Within PBE+D3, the (001) surface plane of high-temperature clinoenstatite (magnesium metasilicate) (C2/c, monoclinic) (4.9 Å thick film) is found to have an ionization potential (IP) of 5.82 eV.
A neutral Ti vacancy (site 1 of 2) in BaSr2Ti3O9 (P-3m1) (30-atom cell) was studied in GGA-PBEsol, where its net spin magnetic moment per cell equals 3.999 μB and its max. atomic spin moment m_s equals 0.529 μB.
α-ytterbium dihydride was studied in r²SCAN (remark: 4f levels left out), where its calculated lowest direct bandgap equals 4.456 eV.
Within r²SCAN, the (11-20) surface plane of trigonal SnSi5 (P3m1, trigonal) (hydrogen-terminated film, 6.0 Å thick) is found to have a distance between the slab's top and bottom atomic planes, not counting H of 4.270 angstrom and a minimum pair distance r_min (H atoms omitted) of 2.342 angstrom.
The (10-10) surface plane of wurtzite gallium antimonide (14.9 Å thick film) was studied in GGA-PBEsol, where its ionization potential (IP) equals 4.44 eV. In the lab, GaSb (F-43m) shows an ionisation energy of 4.76 eV.
The (110) surface of BeTe (F-43m) (13.9 Å film) was studied in revPBE, where its surface energy equals 0.41 J/m^2.
monoclinic Ga2Ge2O7 (C2/c, monoclinic) was studied in GGA-PBE, where its CBM effective mass equals 0.29 m_e.
Within r2SCAN+D4, a sheet of InSb3Se2Te4 (Pm) (2 layers) (remark: doubtful) is found to have an ionization potential (IP) of 4.57 eV.